Calculated properties

At the PBEsol+U+D3(BJ) level, Ag2CuF4 (Cmce) ((001) in-plane biaxial strain of +0.5%) shows a magnetic moment of 0.14 μB/atom.
At the DFT-LDA level, Ga2B4N5As (P3m1) (on the lattice of Ga2B4N5P) shows a calculated band gap Eg of 0.00 eV.
At the DFT (PBEsol) level, Zr2ZnAl (Pmmm) shows a bulk elastic modulus of 110 GPa.
At the DFT (PBEsol) level, Nb2CoAl4 (Cm) (ferromagnetic) shows a magnetic moment of 0.06 μB/atom.
According to SevenNet-l3i5 (machine-learned potential), Cu2HgSiO4 (Pmn21) has a polycrystalline shear modulus in the Voigt-Reuss-Hill approximation of 25.57 GPa, a polycrystalline Young's modulus (Hill) of 70.52 GPa, a Poisson's ratio from the Hill-averaged bulk and shear moduli of 0.379, a polycrystalline longitudinal elastic wave velocity vl of 4.355 km/s, an isotropic aggregate VS of 1.923 km/s and a Debye characteristic temperature from elastic data of 277.7 K.
According to rSCAN, BaAu2F12 (P-4m2) has a calculated band gap Eg of 2.44 eV.
According to PBEsol+DMFT, Hg2WMoN4 (P-6m2) has a largest persistent d-electron local moment in the paramagnet of 0.061 μB, a largest instantaneous d-electron local moment of 1.672 μB and a quasi-particle mass in units of the bare band mass of 1.029.
At the r2SCAN meta-GGA level, W2Pt2AlCu (P21/m) (-2% biaxial strain in the (001) plane) shows a volume of 14.4 Å³ per atom.
According to HSE06+D3, AlSbSe (P21/m) has a calculated band gap Eg of 1.89 eV.
At the rSCAN level, InAu2Sb (P4/mmm) (remark: doubtful: it includes the strain energy of another functional's geometry) shows a formation energy from the elements of -0.11 eV/atom.
According to DFT (PBEsol), Hg2Zn2SeTe3 (P-4m2) has a C44 of 25.02 GPa, a Poisson's ratio from the Hill-averaged bulk and shear moduli of 0.336, a polycrystalline longitudinal elastic wave velocity vl of 3.219 km/s, an isotropic aggregate VS of 1.601 km/s and a Debye characteristic temperature from elastic data of 172.8 K.
According to PET-MAD-S 1.6 (machine-learned potential), HfTa2SiC4 (P3m1) has a volume of 13.6 Å³ per atom.
According to r2SCAN meta-GGA, Ir2Cu4Al9 (P-3m1) has a formation energy from the elements of -0.52 eV/atom.
According to DFT (PBEsol), Mn5Sn6 (Immm) (on the lattice of Mn5Ga6) has an electronic density of states near the Fermi level (within about 0.4 eV) of 0.890 states/eV per atom, a spin polarisation of the electronic states near the Fermi level of -35.68 % and a highest spin magnetic moment among all atomic sites of 1.528 μB.
According to PBEsol+SOC, AgCu2PSe4 (P-42m) has a calculated band gap Eg of 0.16 eV.
At the DFT (PBEsol) level, Ni3PdTe8 (C2/m) shows a mass per unit volume of 8.077 g/cm³, a mean NN distance of 2.579 Å, a cell length a of 10.23 Å, a b lattice parameter of 7.771 Å, a length of lattice vector c of 8.458 Å and a ∠(a, c) of the conventional cell of 127.1 degrees.